Computed values

Calculations on Bi2Sn3S8 in C2/m, monoclinic with r2SCAN shifted to the HSE06 gap with spin–orbit coupling yield a refractive index at 589 nm (perpendicular to the ab plane) of 2.55, a refractive index at 589 nm (along b) of 3.32 and a refractive index at 589 nm (along a) of 3.37.
Calculations on Ba5As3H in P63/mcm, hexagonal with r2SCAN+rVV10 shifted to the HSE06 gap yield a refractive index at 589 nm (across c) of 3.83 and a refractive index at 589 nm (along c) of 3.43.
Calculations on C13H8Cu2N2O5 in C2/c, monoclinic with r2SCAN+rVV10 shifted to the HSE06 gap yield a refractive index at 589 nm (at 35° from c) of 1.74, a refractive index at 589 nm (along b) of 1.79 and a refractive index at 589 nm (at 41° from a) of 1.96.
With r2SCAN+rVV10 shifted to the HSE06 gap, we obtain for Li3Tl3MgBr8 in R-3m, rhombohedral a refractive index at 589 nm (across c) of 2.03 and a refractive index at 589 nm (along c) of 2.18.